V6Sn2O (P-3m1); DFT-PBEsol; electrical resistivity at 300 K 57 μΩ-cm
CsK4ClI4 (Immm); revTPSS; calculated E$_{gap}$ 4.2 eV
orthorhombic CuAg$_{5}$ (Pmmm, orthorhombic); vdW-DF-cx; D(E) averaged from about 0.2 eV below to about 0.2 eV above E$_{F}$ 0.269 states/eV per atom
rhombohedral TaO (R-3m, rhombohedral); DFT-PBEsol (remark: without LO-TO splitting); top zone-centre optical mode 320 cm^-1